* rhombohedral InGaS$_{3}$ (R3m, no. 160): r2SCAN+rVV10 density 4.23 g/cm³, energy above competing phases 22 meV/atom, cohesive energy 3.76 eV/atom
* ScTaGe4 (Amm2), (102) surface: r2SCAN (remark: on the first side of (102), next to Ge and Ta) energy of H2's fragments side by side in r2SCAN -0.18 eV
* hexagonal Au$_{5}$Al$_{6}$O$_{12}$ (P$\bar{6}$2m, no. 189): r2SCAN density 8.56 g/cm³, energy above competing phases 18 meV/atom, cohesive energy 5.33 eV/atom, states at Fermi level 0.26 per eV per atom
* triclinic In$_{2}$SiO$_{5}$ (P$\bar{1}$, no. 2): r2SCAN net magnetic moment 0.00 μB per atom